First-principles data

Pd4La2Sb3As (space group P-4m2), neutral lanthanum vacancy (V(La)), 30-atom cell, from the pure elements / GGA-PBEsol / ΔEf: 4.33 eV
nickel(II) aluminate (NiAl2O4) (space group I4_1/amd), ruthenium substitutional on aluminum (Ru(Al)), 1 in 8 / HSE / D(E) averaged from about 0.4 eV below to about 0.4 eV above EF: 0.000 states/eV per atom / total spin moment per cell: 9 Bohr magnetons / largest single-site spin moment (m_max): 1.721 Bohr magnetons
L12 Pd3Fe, zinc substitutional on palladium (Zn(Pd)), 1 in 24 / r²SCAN / D(E) averaged from about 0.4 eV below to about 0.4 eV above EF: 0.701 states/eV per atom / spin polarization near the Fermi level: -50.57 % / total spin moment per cell: 34.7 Bohr magnetons / largest single-site spin moment (m_max): 3.592 Bohr magnetons
MoSr4O6 (space group R-3c) / r²SCAN / D(E) averaged from about 0.4 eV below to about 0.4 eV above EF: 0.262 states/eV per atom / spin polarization near the Fermi level: 99.91 % / largest single-site spin moment (m_max): 1.213 Bohr magnetons
Al4Ni2Co (space group R-3m) / vdW-DF-cx / D(E) averaged from about 0.4 eV below to about 0.4 eV above EF: 0.283 states/eV per atom
SnGe (space group R-3m), aluminum substitutional on tin (Al(Sn)) (next to 4 Ge), 1 in 16 / GGA-PBEsol / energy of substitution: -0.06 eV
NiHf3C (space group Cmcm) / HSE (remark: doubtful: it includes the strain energy of another functional's geometry) / formation enthalpy: -0.64 eV per atom
Pd3HfSc2Ge3(110) slab (space group Amm2), 5.5 Å film / HSE / electron work function: 3.95 eV
Ti2NiAl3, (10-10) film, about 9 Å thick (on the ordered crystal's own axes), with Cu for the outermost Al / WC / magnetic moment: 0.20 μB per atom
Cu3InO2(110) slab (space group Cmce), 4.6 Å film / GGA-PBEsol / avg. NN distance rNN: 1.902 Å / slab thickness between the outermost nuclei: 2.727 Å / shortest interatomic distance d_min: 1.805 Å
Cu3Ni7 (space group C2/m) / EAM (force field) / volume per atom: 11.2 Å^3/atom
LaNiGa (space group P63/mmc) / r²SCAN / D(E) averaged from about 0.4 eV below to about 0.4 eV above EF: 0.902 states/eV per atom